First-principles data

tetragonal La-Ca-Mg compound LaCa₄Mg [P4/mmm] by HSE06 (remark: without LO-TO splitting) → top zone-centre optical mode 184 cm⁻¹
tetragonal Bi3 O2 S3 [I4/mmm], (001)-plane biaxial strain: +2.4% by HSE06+D3(BJ) (remark: without LO-TO splitting) → top zone-centre optical mode 553 cm⁻¹
tetragonal Bi1 O1 Se1 [I4/mmm] by r2SCAN (remark: without LO-TO splitting) → top zone-centre optical mode 399 cm⁻¹
SrCu2SiS4 [I-42m], +1.2% biaxial strain in the (001) plane by r²SCAN+D3(BJ)-ATM (remark: without LO-TO splitting) → top zone-centre optical mode 523 cm⁻¹
perovskite Ti₃AlC, uniaxial [110] strain of +0.75% by HSEsol (remark: without LO-TO splitting) → top zone-centre optical mode 739 cm⁻¹
trigonal Al1 B1 Ga2 P4 [P3m1], ε_biax = +3% in the (101̄0) plane, all other strains zero by HSE06 (remark: without LO-TO splitting) → top zone-centre optical mode 670 cm⁻¹
SnTi3CGe3 [P3m1] by r2SCAN (remark: without LO-TO splitting) → top zone-centre optical mode 720 cm⁻¹
rhombohedral Ca₂Pt₃Si (calcium platinum silicide) [R3̄m] by r2SCAN (remark: without LO-TO splitting) → top zone-centre optical mode 266 cm⁻¹
rhombohedral Cd1 O3 Si1 [R3̄] by r2SCAN (remark: without LO-TO splitting) → top zone-centre optical mode 789 cm⁻¹
cubic Ca-Mg-In compound CaMgIn₂ [Fm3̄m] by PBEsol (remark: without LO-TO splitting) → top zone-centre optical mode 183 cm⁻¹
orthorhombic Ga5 P4 Sb1 [Imm2], (100)-plane biaxial strain: +1% by PET-MAD-S 1.6 (machine-learned potential) (remark: without LO-TO splitting) → top zone-centre optical mode 366 cm⁻¹
trigonal C4 Nb2 Si1 Ta1 [P3m1] by r2SCAN (remark: without LO-TO splitting) → top zone-centre optical mode 708 cm⁻¹
CaMg6In2 [P4/mmm] by PET-OMat-S (machine-learned potential) (remark: without LO-TO splitting) → top zone-centre optical mode 237 cm⁻¹
tetragonal Rh-Co compound Rh₄Co [I4/m] by PBEsol (remark: without LO-TO splitting) → top zone-centre optical mode 237 cm⁻¹
In3Al2P4Sb [Imm2], +1.6% uniaxial strain along [100], other dimensions held by PBEsol (remark: without LO-TO splitting) → top zone-centre optical mode 393 cm⁻¹
Be4Se3O [P-43m], +2% uniaxial strain along [110] by LDA (remark: without LO-TO splitting) → top zone-centre optical mode 656 cm⁻¹